Calculated properties

| crystal | space group | theory | remark | K$_{0}$ [GPa] | lab value |
|---|---|---|---|---|---|
| WAl$_{5}$ | P6$_{3}$22 | r²SCAN | - | 140 | - |
| InGaAlN3 | Cm | PET-OMat-S+D3(BJ) (machine-learned potential) | - | 161 | - |
| t-HfO$_{2}$ | - | r²SCAN | - | 209 | HfO2 (PbCl2 type, Pnma): bulk modulus 340 GPa |
| Cd4MgSe5 | I-4m2 | GGA-PBEsol | - | 51 | - |
| Hf$_{3}$ZrO$_{8}$ | P1 | SevenNet-0 (machine-learned potential) | - | 167 | - |
| NbZrCrN3 | I4mm | SevenNet-0 (machine-learned potential) | not the ground state | 271 | - |
| Cd7S6Se | R3m | Stillinger-Weber (force field) | - | 60 | - |
| CdZn$_{4}$S$_{5}$ | R3m | SevenNet-l3i5+D3(BJ) (machine-learned potential) | - | 73 | - |